{"compound": "Y7Ni2TeSe", "space_group": "Imm2", "system": "+1% uniaxial strain along [001], other dimensions held", "method": "r2SCAN meta-GGA", "calculated Eg [eV]": 0.0}
{"compound": "C6H6In2Cl2Se4", "space_group": "P-1", "system": "at 1 GPa", "method": "rVV10", "average electron effective mass [m0]": 0.94}
{"compound": "ZrFeSi", "space_group": "P4/nmm", "system": "on the lattice of LuFeSi", "method": "HSE06 hybrid DFT", "incompressibility [GPa]": 97}
{"compound": "BaSr2CaS4", "space_group": "Cmmm", "system": "-2% biaxial strain in the (001) plane", "method": "DFT (PBEsol)", "remark": "doubtful", "average electron effective mass [m0]": 0.40}
{"compound": "Li2ThAs2", "space_group": "P-3m1", "method": "LDA+SOC", "volume [Å^3/atom]": 21}
{"compound": "Ca3As2", "space_group": "P63/mmc", "method": "PET-OMat-S+D3(BJ) (machine-learned potential)", "elastic modulus C44 [GPa]": 17.52, "Hill-averaged Poisson ratio": 0.311, "longitudinal sound velocity vl (polycrystalline) [km/s]": 4.601, "transverse elastic wave velocity in the polycrystal [km/s]": 2.410, "Debye temperature from elastic wave velocities [K]": 252.8}
{"compound": "Ru3Ir2Si5", "space_group": "C2/m", "method": "DFT (PBEsol)", "E_form [eV atom⁻¹]": -0.6}
{"compound": "MnCo5Ga2", "space_group": "I4/mmm", "system": "biaxial ε∥ = -2%, (110) plane", "method": "DFT (PBEsol)", "magnetic moment [μB per atom]": 1.1}
{"compound": "HgZnSeTe", "space_group": "C2", "system": "P1 chemical order, 50% hetero-pairs", "method": "DFT (PBEsol)", "E_form [eV atom⁻¹]": -0.3}
{"compound": "HfWMn4", "space_group": "P-3m1", "method": "DFT-LDA", "density of electronic states g(E) within roughly 0.4 eV on either side of the Fermi level [states/eV per atom]": 1.358}
{"compound": "SrInB2O6", "space_group": "R-3", "method": "MACE-MPA-0 (machine-learned potential)", "Hill-averaged shear modulus GH [GPa]": 28.52, "Young's modulus E in the Hill approximation [GPa]": 77.24, "elastic modulus C11 [GPa]": 159.6, "elastic modulus C12 [GPa]": 77.97, "elastic modulus C13 [GPa]": 63.74, "elastic modulus C33 [GPa]": 97.57}
{"compound": "SmPt2Zn2", "space_group": "P4/mmm", "method": "HSE06 hybrid DFT", "volume [Å^3/atom]": 19}
{"compound": "Mg2SnSe4", "space_group": "Cmc21", "method": "DFT (PBEsol)", "remark": "doubtful: the gap is so narrow that the bands may be crossed or inverted", "calculated lowest direct bandgap [eV]": 0.464}
{"compound": "α-SnO", "space_group": "P4/nmm", "system": "+2.4% shear strain between [001] and [110]", "expt.": "unstrained SnO (P4/nmm): smallest direct gap 2.5 eV", "method": "HSE06+D3(BJ)", "calculated lowest direct bandgap [eV]": 2.595}
{"compound": "Hf4CdC3", "space_group": "P63/mmc", "method": "r2SCAN meta-GGA", "mass per unit volume [g/cm³]": 11.94, "nearest-neighbor distance averaged over all atoms [Å]": 2.365, "a [Å]": 3.291, "lattice parameter c [Å]": 25.57, "average distance from the Hf site to its first coordination shell [Å]": 2.300}
{"compound": "CdMg4Se3Te2", "space_group": "Cm", "method": "DFT-LDA", "remark": "doubtful: it includes the strain energy of another functional's geometry", "E_form [eV atom⁻¹]": -1.0}